Simulation summary

Calculations on trigonal MgCdHgSe₃ (No. 156) with GGA-PBEsol yield a formation energy of -0.66 eV per atom.

With GGA-PBE, we obtain for orthorhombic W₂ReO₉ (No. 65) a volume of 14.0 Å³ per atom.